First-principles data

We ran DFT-PBEsol on Ba4HfZrPb2O12 [I4/mmm] (remark: doubtful: the cell and its end members may not have kept one structure) and found that its ΔE_mix vs. P4/mmm Ba2ZrPbO6 and P4/mmm Ba2HfPbO6 is -0.173 meV atom⁻¹.